First-principles data

compound & system & theory & remark & result \\
\hline
the aqueous equilibrium [V(H2O)6]³⁺ + NH3 ⇌ [V(NH3)(H2O)5]³⁺ + H2O & - & ωB97M-V/SMD//B3LYP-D4 with 12 explicit outer waters & this method missed its lab check; the method's mean absolute error on like measurements is 1.8 log units & log K for binding at 25 °C 2.1; ΔrG° at 25 °C -12.1 kJ mol⁻¹ \\
reaction of [Pb(H2O)6]²⁺ with C3H3N2⁻ in water to give [Pb(C3H4N2)(OH)(H2O)2]⁺ and 3 H2O & ligand, in any protonation state: pyrazole & ωB97M-V/SMD//B3LYP-D4 with 12 explicit outer waters & this method missed its lab check; the method's mean absolute error on like measurements is 1.8 log units & log K for binding at 25 °C 8.4; ΔrG° at 25 °C -47.8 kJ mol⁻¹ \\
the aqueous equilibrium [Cu(H2O)6]²⁺ + C4H5NO4²⁻ ⇌ [Cu(C4H5NO4)(H2O)3] + 3 H2O & ligand, in any protonation state: iminodiacetate & LC-ωPBE-D3(BJ)/SMD//B3LYP-D4 with no outer waters & the same calculation in ωB97M-V/SMD missed its lab check; the method's mean absolute error on like measurements is 8.8 log units & log K for binding at 25 °C 30.1 \\
displacement of H2O from neutral [ZrCl4(H2O)2] by Cl⁻ in water to give the [ZrCl5(H2O)]⁻ anion & - & ωB97M-V/SMD//B3LYP-D4 with 12 explicit outer waters & this method missed its lab check; the method's mean absolute error on like measurements is 1.8 log units & log K for binding at 25 °C -0.7; ΔrG° at 25 °C 3.8 kJ mol⁻¹ \\
reaction [Au(H2O)2]⁺ + C6H4N3⁻ ⇌ [Au(C6H4N3)(H2O)] + H2O in water & ligand, in any protonation state: benzotriazole & ωB97M-V/SMD//B3LYP-D4 with no outer waters & this method missed its lab check; the method's mean absolute error on like measurements is 8.1 log units & log K for binding at 25 °C 18.1; ΔrG° at 25 °C -103.6 kJ mol⁻¹ \\
[Mn(H2O)6]³⁺(aq) + HO2⁻(aq) ⇌ [Mn(HO2)(H2O)5]²⁺(aq) + H2O & ligand, in any protonation state: peroxide & ωB97M-V/SMD//B3LYP-D4 with no outer waters & this method missed its lab check; the method's mean absolute error on like measurements is 8.1 log units; spin-contaminated & log K for binding at 25 °C 32.9; ΔrG° at 25 °C -187.7 kJ mol⁻¹ \\
the aqueous equilibrium [Zn(C3H4N2)(H2O)5]²⁺ + C3H4N2 ⇌ [Zn(C3H4N2)2(H2O)4]²⁺ + H2O & ligand, in any protonation state: imidazole & r2SCAN-D4/SMD//B3LYP-D4 with no outer waters & the same calculation in ωB97M-V/SMD missed its lab check; the method's mean absolute error on like measurements is 8.8 log units & log K for binding at 25 °C 2.5 \\
the aqueous equilibrium [Co(H2O)6]²⁺ + C6H4O2²⁻ ⇌ [Co(C6H4O2)(H2O)4] + 2 H2O & ligand, in any protonation state: catecholate & ωB97M-V/SMD//B3LYP-D4 with no outer waters & this method missed its lab check; the method's mean absolute error on like measurements is 8.1 log units & log K for binding at 25 °C 23.9; ΔrG° at 25 °C -136.6 kJ mol⁻¹ \\
[Cr(H2O)6]³⁺(aq) + H2PO4⁻(aq) ⇌ [Cr(H2PO4)(H2O)5]²⁺(aq) + H2O & ligand, in any protonation state: phosphate & PBE0-D3(BJ)/SMD//B3LYP-D4 with 12 explicit outer waters & the same calculation in ωB97M-V/SMD missed its lab check; the method's mean absolute error on like measurements is 2.2 log units & log K for binding at 25 °C 2.4 \\
the aqueous equilibrium [PbCl(H2O)3]⁺ + Cl⁻ ⇌ [PbCl2(H2O)] + 2 H2O & - & r2SCAN-D4/SMD//B3LYP-D4 with no outer waters & the same calculation in ωB97M-V/SMD missed its lab check; the method's mean absolute error on like measurements is 8.8 log units & log K for binding at 25 °C 9.2 \\
[Fe(NH3)2(H2O)4]^2+ + NH3 <=> [Fe(NH3)3(H2O)3]^2+ + H2O (aqueous) & - & ωB97M-V/SMD//B3LYP-D4 with no outer waters & this method missed its lab check; the method's mean absolute error on like measurements is 8.1 log units & log K for binding at 25 °C 3.7; ΔrG° at 25 °C -21.0 kJ mol⁻¹ \\
the aqueous equilibrium [Ni(H2O)6]²⁺ + C4H13N3 ⇌ [Ni(C4H13N3)(H2O)3]²⁺ + 3 H2O & ligand, in any protonation state: diethylenetriamine & ωB97M-V/SMD//B3LYP-D4 with no outer waters & this method missed its lab check; the method's mean absolute error on like measurements is 8.1 log units & log K for binding at 25 °C 21.0; ΔrG° at 25 °C -119.9 kJ mol⁻¹ \\
the aqueous equilibrium [AuCl(H2O)] + Cl⁻ ⇌ [AuCl2]⁻ + H2O & - & PBE0-D3(BJ)/SMD//B3LYP-D4 with no outer waters & the same calculation in ωB97M-V/SMD missed its lab check; the method's mean absolute error on like measurements is 8.8 log units & log K for binding at 25 °C 15.3 \\
reaction of [Mn(H2O)6]²⁺ with C5H7O2⁻ in water to give [Mn(C5H7O2)(H2O)4]⁺ and 2 H2O & ligand, in any protonation state: acetylacetonate & ωB97M-V/SMD//B3LYP-D4 with 12 explicit outer waters & this method missed its lab check; the method's mean absolute error on like measurements is 1.8 log units & log K for binding at 25 °C 7.4; ΔrG° at 25 °C -42.5 kJ mol⁻¹ \\
aqueous-phase displacement of H2O from the [AlF(H2O)5]²⁺ ion by F⁻ to form [AlF2(H2O)4]⁺ & - & PBE0-D3(BJ)/SMD//B3LYP-D4 with no outer waters & the same calculation in ωB97M-V/SMD missed its lab check; the method's mean absolute error on like measurements is 8.8 log units & log K for binding at 25 °C 23.7 \\
complexation reaction [Cu(C2H4NO2)(H2O)] + C2H4NO2⁻ → [Cu(C2H4NO2)2]⁻ + H2O in water & ligand, in any protonation state: glycinate & PBE0-D3(BJ)/SMD//B3LYP-D4 with 12 explicit outer waters & the same calculation in ωB97M-V/SMD missed its lab check; the method's mean absolute error on like measurements is 2.2 log units & log K for binding at 25 °C 3.9 \\
[Zn(H2O)6]^2+ + C2H3N3 <=> [Zn(C2H3N3)(H2O)5]^2+ + H2O (aqueous) & ligand, in any protonation state: 1,2,3-triazole & PBE0-D3(BJ)/SMD//B3LYP-D4 with 12 explicit outer waters & the same calculation in ωB97M-V/SMD missed its lab check; the method's mean absolute error on like measurements is 2.2 log units & log K for binding at 25 °C 2.1 \\
[Sn(H2O)5]²⁺ + C6H4O2²⁻ = [Sn(C6H4O2)(H2O)2] + 3 H2O (aqueous) & ligand, in any protonation state: catecholate & r2SCAN-D4/SMD//B3LYP-D4 with 12 explicit outer waters & the same calculation in ωB97M-V/SMD missed its lab check; the method's mean absolute error on like measurements is 1.9 log units & log K for binding at 25 °C 16.8 \\
the aqueous equilibrium [Mn(H2O)6]²⁺ + Cl⁻ ⇌ [MnCl(H2O)5]⁺ + H2O & - & LC-ωPBE-D3(BJ)/SMD//B3LYP-D4 with no outer waters & the same calculation in ωB97M-V/SMD missed its lab check; the method's mean absolute error on like measurements is 8.8 log units & log K for binding at 25 °C 8.9 \\
[Ru(NH3)2(H2O)4]^2+ + NH3 <=> [Ru(NH3)3(H2O)3]^2+ + H2O (aqueous) & - & PBE0-D3(BJ)/SMD//B3LYP-D4 with 12 explicit outer waters & the same calculation in ωB97M-V/SMD missed its lab check; the method's mean absolute error on like measurements is 2.2 log units & log K for binding at 25 °C 7.4 \\
reaction [InF4(H2O)2]⁻ + F⁻ ⇌ [InF5(H2O)]²⁻ + H2O in aqueous solution & - & ωB97M-V/C-PCM//B3LYP-D4 with no outer waters & the same calculation in ωB97M-V/SMD missed its lab check & log K for binding at 25 °C 10.7 \\
displacement of H2O from neutral [AgI(H2O)] by I⁻ in water to give the [AgI2]⁻ anion & - & PBE0-D3(BJ)/SMD//B3LYP-D4 with no outer waters & the same calculation in ωB97M-V/SMD missed its lab check; the method's mean absolute error on like measurements is 8.8 log units & log K for binding at 25 °C 10.9 \\
the aqueous equilibrium [Ga(H2O)6]³⁺ + I⁻ ⇌ [GaI(H2O)5]²⁺ + H2O & - & DLPNO-CCSD(T)/CBS//B3LYP-D4 plus ωB97M-V/SMD solvation with no outer waters & the same calculation in ωB97M-V/SMD missed its lab check; the method's mean absolute error on like measurements is 9.5 log units & log K for binding at 25 °C 6.2 \\
complexation reaction [Al(C6H4O2)(H2O)4]⁺ + C6H4O2²⁻ → [Al(C6H4O2)2(H2O)2]⁻ + 2 H2O in water & ligand, in any protonation state: catecholate & ωB97M-V/SMD//B3LYP-D4 with no outer waters & this method missed its lab check; the method's mean absolute error on like measurements is 8.1 log units & log K for binding at 25 °C 33.4; ΔrG° at 25 °C -190.5 kJ mol⁻¹ \\
reaction [In(H2O)6]³⁺ + C3H4N2 ⇌ [In(C3H4N2)(H2O)5]³⁺ + H2O in aqueous solution & ligand, in any protonation state: imidazole & r2SCAN-D4/SMD//B3LYP-D4 with 12 explicit outer waters & the same calculation in ωB97M-V/SMD missed its lab check; the method's mean absolute error on like measurements is 1.9 log units & log K for binding at 25 °C 5.3 \\
the aqueous equilibrium [Ru(H2O)6]³⁺ + NH3 ⇌ [Ru(NH3)(H2O)5]³⁺ + H2O & - & PBE0-D3(BJ)/SMD//B3LYP-D4 with 12 explicit outer waters & the same calculation in ωB97M-V/SMD missed its lab check; the method's mean absolute error on like measurements is 2.2 log units & log K for binding at 25 °C 10.8 \\
[Au(H2O)4]³⁺(aq) + CH2N5⁻(aq) ⇌ [Au(CH3N5)(OH)(H2O)2]²⁺(aq) + H2O & ligand, in any protonation state: 5-aminotetrazolate & PBE0-D3(BJ)/SMD//B3LYP-D4 with no outer waters & the same calculation in ωB97M-V/SMD missed its lab check; the method's mean absolute error on like measurements is 8.8 log units & log K for binding at 25 °C 41.3 \\
displacement of one H2O from [Mn(H2O)6]²⁺(aq) by HO2⁻(aq) to form [Mn(HO2)(H2O)5]⁺(aq) & ligand, in any protonation state: peroxide & PBE0-D3(BJ)/SMD//B3LYP-D4 with no outer waters & the same calculation in ωB97M-V/SMD missed its lab check; the method's mean absolute error on like measurements is 8.8 log units & log K for binding at 25 °C 9.6 \\
reaction [Co(NH3)2(H2O)4]³⁺ + NH3 ⇌ [Co(NH3)3(H2O)3]³⁺ + H2O in aqueous solution & - & DLPNO-CCSD(T)/CBS//B3LYP-D4 plus ωB97M-V/SMD solvation with no outer waters & the same calculation in ωB97M-V/SMD missed its lab check; the method's mean absolute error on like measurements is 9.5 log units; a species may have a lower form & log K for binding at 25 °C 12.2 \\
[In(H2O)6]³⁺(aq) + CH3S⁻(aq) ⇌ [In(CH3S)(H2O)5]²⁺(aq) + H2O & ligand, in any protonation state: methanethiolate & ωB97M-V/SMD//B3LYP-D4 with no outer waters & this method missed its lab check; the method's mean absolute error on like measurements is 8.1 log units & log K for binding at 25 °C 25.2; ΔrG° at 25 °C -143.8 kJ mol⁻¹ \\
displacement of H2O from neutral [WCl5(H2O)] by Cl⁻ in water to give the [WCl6]⁻ anion & - & ωB97M-V/SMD//B3LYP-D4 with no outer waters & this method missed its lab check; the method's mean absolute error on like measurements is 8.1 log units; a structure keeps a stray imaginary mode & log K for binding at 25 °C 10.7; ΔrG° at 25 °C -61.2 kJ mol⁻¹ \\
the aqueous equilibrium [Fe(NH3)5(H2O)]²⁺ + NH3 ⇌ [Fe(NH3)6]²⁺ + H2O & - & ωB97M-V/SMD//B3LYP-D4 with no outer waters & this method missed its lab check; the method's mean absolute error on like measurements is 8.1 log units & log K for binding at 25 °C 1.4; ΔrG° at 25 °C -7.7 kJ mol⁻¹ \\